Within AM05, a (110)-oriented Ba$_{2}$PtH$_{6}$ surface [Cmce] (10.9 Å film) is found to have a VBM depth below vacuum of 3.5 eV.